Simulation summary

PET-MAD-S 1.6 (machine-learned potential) gives a Ge dopant on a Ga site (site 1 of 2) in MgScGa<sub>6</sub> (P4/mmm) (1 out of 24) a substitutional energy of 0.25 eV.
hybrid DFT (HSE06) predicts that a (110) slab of mercuric fluoride (Fm-3m) (15.7 Å thin film) has a surface energy γ of 0.40 J m-2.
DFT-PBEsol gives Ti<sub>5</sub>MoZn<sub>4</sub> (P4/mmm) an enthalpy of formation of -0.21 eV per atom.
PBEsol+D3(BJ) gives a (110) film of SrCaAuAg (about 8 Å thick, with Hg for the outermost Ag) a density of states N(E) averaged over approximately E<sub>F</sub> ± 0.2 eV of 0.837 states/eV per atom.
BEEF-vdW gives a (11-20) slab of Hf<sub>2</sub>GaC (P6<sub>3</sub>/mmc) (8.1 Å thin film) a density of states N(E) averaged over approximately E<sub>F</sub> ± 0.2 eV of 0.722 states/eV per atom.
DFT (r2SCAN) gives Mo4AsP3 (Pm) a ρ of 7.651 g cm⁻³, a mean nearest-neighbour (NN) spacing of 2.467 Å, an a-axis lattice constant of 5.801 Å, a lattice parameter b of 3.283 Å, a length of lattice vector c of 6.286 Å and a conventional-cell β of 90.19 deg.
hybrid DFT (HSE06) gives a two-dimensional structure of thallium bromide (Cmcm) (2 monolayers) an electron affinity (EA) of 2.35 eV.
DFT-PBEsol predicts that a (110) slab of IrGe (Pnma) (9.0 Å thin film) has a surface energy γ of 1.98 J m-2.
DFT-PBEsol gives Ti<sub>2</sub>VIr<sub>3</sub> (P4/mmm) a lowest Γ-point phonon frequency excluding acoustic modes (imaginary reported as negative) of 60.61 cm⁻¹.
hybrid DFT (HSE06) gives the neutral Mg vacancy in MgCd<sub>3</sub>STe<sub>3</sub> (R3m) (32-atom supercell) a calculated largest energy gap near the Fermi level of 1.150 eV and a calculated ε(lowest unoccupied) − ε(highest occupied) of 0.000 eV.
DFT (r2SCAN) predicts that a (110) film of Ca4Al2N (about 8 Å thick (on the ordered crystal's own axes), with Ba for the outermost Ca) has an E<sub>vac</sub> − E<sub>F</sub> of 2.14 eV.
DFT (r2SCAN) predicts that a W dopant on a vanadium site in TiVMo<sub>6</sub> (P4/mmm) (1 out of 4) has a density of states N(E) averaged over approximately E<sub>F</sub> ± 0.4 eV of 0.587 states/eV per atom.